Simulation summary

- CaAuCdGe2 [I-4m2]: r2SCAN formation energy -0.4 eV per atom
- Fe2Pt2MnNi2 [C2/m]: PBEsol density of states within about 0.2 eV of the Fermi level 0.925 states/eV per atom, spin polarisation near the Fermi level -15.32 %, largest spin moment on one atom 3.174 μB
- LiNbPt2 [P4/mmm]: PET-OMAD-S (machine-learned potential) volume 14 Å³ per atom
- Rb2MgZn2S4 [C2/m]: LDA formation energy -1.3 eV per atom
- Co3Cu5 [P4/mmm]: LDA magnetic moment 0.6 μB per atom
- Be2Zn2STe3 [Pmm2], at 2 GPa: mBJ hole mass (harmonic mean over directions) 0.386 m_e, median energy of the optical transitions 5.787 eV
- Cu2CdGeTe4 [Ama2]: r2SCAN density of states within about 0.4 eV of the Fermi level 0.384 states/eV per atom, energy relative to the I-42m order 66.48 meV/atom
- Ag3SnF7 [R3m]: r2SCAN volume 14 Å³ per atom
- SnInO4 [I-4m2], -1.2% biaxial strain in the (110) plane: r2SCAN density of states within about 0.2 eV of the Fermi level 1.091 states/eV per atom, energy relative to the unstrained cell 1.333 meV/atom, mean in-plane stress, positive in tension -1.164 GPa
- Pb4Zr3O10 [I4/mmm]: MACE-MPA-0 (machine-learned potential) (remark: without LO-TO splitting) highest zone-center phonon 727 cm⁻¹
- Mn2Pd3Ni3 [Pmmm]: r2SCAN density of states within about 0.2 eV of the Fermi level 0.587 states/eV per atom, spin polarisation near the Fermi level -51.22 %, shear modulus (Hill average) 77.40 GPa, Young's modulus (Hill average) 201.6 GPa, largest spin moment on one atom 3.977 μB, Poisson's ratio (Hill average) 0.302
- WPd2NiGe2 [P-4m2], at 3 GPa: PBEsol volume 14 Å³ per atom